DFT results

| Formula | Case | Method | Remark | Result |
|---|---|---|---|---|
| organosilicate glass (SiCOH) with CH3/Si = 2/3 (Si27C18O45H54 model) | one NO molecule, lowest-energy site in one cell, centered 2.71 Å from the nearest atom of the pristine glass, shortest contact O–H 2.61 Å | PBE0-D3(BJ) on r²SCAN+rVV10 geometries | not checked against measurements; the glass is a bond-switching model; the search can miss sites where the gas takes an electron or reacts | solution energy (from the free gas, negative if bound) -0.23 eV |
| CCHCHC adsorbed on the Rh(111) surface | - | RPBE//rev-vdW-DF2 | the same calculation in rev-vdW-DF2 missed its lab check | formation energy (against CH4(g) and H2(g)) 5.41 eV |
| the reaction Al(N(CH3)2)2(EtCp)* → Al(N(CH3)2)2* + (EtCp)* on Al/Ni-terminated NiAl(110) | - | r²SCAN+rVV10//rev-vdW-DF2 | this method puts whole depositions too far uphill | reaction energy (each species adsorbed separately) -0.21 eV |
| Si(111)–SiO2 interface | O atom (bonded to 2 Si at 1.60 Å with an angle of 134°; 3.0 Å from the defect's centre; 5.2 Å into the amorphous SiO2 from the interface) at interstitial H (charge -1; 6.0 Å into the amorphous SiO2 from the interface) in a stack | r²SCAN ΔSCF on HSE06 geometries | atoms' shifts narrowly missed their lab check; one small model of the interface | core-level O 1s binding-energy shift (relative to the same atom without the defect) -0.73 eV |
| a-In-Zn-O (cation ratio In:Zn = 1:1) | O atom (bonded to 1 In and 3 Zn; 3.14 Å from the defect) at interstitial H (charge +1; as a hydroxyl; nearest metals Zn at 2.3 Å, Zn at 2.5 Å, In at 2.6 Å, Zn at 2.9 Å and In at 2.9 Å) | r²SCAN | not checked against measurements; a learned potential made the glass; without the cell's charged background, about 0.2 eV higher per unit of positive charge; with the core hole its sign may differ | initial-state O 1s binding-energy shift (relative to its element's mean in the defect-free film) 0.16 eV; initial-state O 1s binding-energy shift (relative to the same atom without the defect) 0.18 eV |
| conversion of [MoO2(OH)2(H2O)] to [MoO2(C6H4NO2)(OH)(H2O)] in water with uptake of C6H5NO2 and release of H2O | ligand, in any protonation state: picolinate | LC-ωPBE-D3(BJ)/SMD//B3LYP-D4 with no outer waters | not checked against measurements, and ωB97M-V/SMD's mean absolute error on binding constants is 8.1 log units | log10 of the equilibrium constant at 25 °C 5.6 |
| F-terminated amorphous HfO2 (6.7 F nm⁻²) | reaction F* + SiMe3(NMe2) → NMe2* + SiMe3F (SiMe3(NMe2) = (dimethylamino)trimethylsilane), 1.19 nm² supercell, gas pressure 10 Pa | transition-state theory on optB88-vdW//r²SCAN+rVV10 | r2SCAN+rVV10 missed its lab check on sticking probabilities; one patch of a glass that a learned potential made; the slab has a lower form | Arrhenius activation energy of the reaction from the adsorbed state (250 °C) 1.55 eV; log10 of the rate constant of the reaction from the adsorbed state in s⁻¹ (250 °C) -2.0; log10 of the reverse rate constant in s⁻¹ (250 °C) 5.8; log10 of the reaction probability per collision (250 °C) -7.7 |
| gaseous WOCl4(NCMe)⁻ | doublet, in loosely held pieces, anion of: (acetonitrile)tetrachlorooxotungsten | ωB97X-D3(BJ) | - | zero-point energy 1.490 eV |